DFT results

Formula  Space group  System  Theory  Remark  Result
PbNb₂C  No. 194  -  DFT (PBEsol)  -  average DOS within approximately ±0.2 eV of the Fermi level 0.427 states/eV per atom; arithmetic mean of the Voigt and Reuss shear moduli 80.03 GPa; polycrystalline Young's modulus (Hill) 206.1 GPa; elastic stiffness c11 270.7 GPa; elastic stiffness c12 100.1 GPa; elastic stiffness c13 118.5 GPa
Co₂Y₂Te  No. 187  -  r2SCAN meta-GGA  -  average DOS within approximately ±0.2 eV of the Fermi level 0.465 states/eV per atom; DOS spin polarization near EF 42.81 %; highest spin magnetic moment among all atomic sites 1.688 Bohr magnetons
ZnAgPd₂  No. 225  -  BEEF-vdW  -  average DOS within approximately ±0.2 eV of the Fermi level 0.221 states/eV per atom; mean Fermi velocity ⟨vF⟩ 8.528 10⁵ m/s
SnPt₂Rh  No. 123  under uniaxial strain of +1.2% in the [110] direction  DFT (PBEsol)  -  average DOS within approximately ±0.2 eV of the Fermi level 0.627 states/eV per atom; mean Fermi velocity ⟨vF⟩ 3.023 10⁵ m/s; strain energy per atom 1.975 meV/atom; σ (uniaxial, tension positive) 3.174 GPa
CuZr2N  R-3m  -  HSE06 hybrid DFT  -  average DOS within approximately ±0.2 eV of the Fermi level 0.310 states/eV per atom; mean Fermi velocity ⟨vF⟩ 5.136 10⁵ m/s
SnCuPdSc  No. 216  -  TM  -  average DOS within approximately ±0.2 eV of the Fermi level 0.356 states/eV per atom; mean Fermi velocity ⟨vF⟩ 5.276 10⁵ m/s
Mg₃VSe₄  No. 215  -  r2SCAN meta-GGA  doubtful: the run may have ended in a false, metastable or unconverged electronic or spin state  average DOS within approximately ±0.2 eV of the Fermi level 0.764 states/eV per atom
β1-AlCu₃  -  uniaxial [111] strain of +1.5%, laterally clamped  BLYP  -  average DOS within approximately ±0.2 eV of the Fermi level 0.273 states/eV per atom; mean Fermi velocity ⟨vF⟩ 11.97 10⁵ m/s; strain energy per atom 2.350 meV/atom; σ (uniaxial, tension positive) 3.586 GPa
BaPd3Au2  P6/mmm  -  DFT-LDA  -  average DOS within approximately ±0.2 eV of the Fermi level 0.656 states/eV per atom
PtRu  No. 123  -  r2SCAN+SOC  -  average DOS within approximately ±0.2 eV of the Fermi level 1.348 states/eV per atom
RuNiCaSi₂  No. 119  -  r2SCAN meta-GGA  -  average DOS within approximately ±0.2 eV of the Fermi level 0.338 states/eV per atom
SnAuCu  No. 139  under uniaxial strain of +1.5% in the [110] direction  optB88-vdW  -  average DOS within approximately ±0.2 eV of the Fermi level 0.326 states/eV per atom; strain energy per atom 0.889 meV/atom; σ (uniaxial, tension positive) 0.853 GPa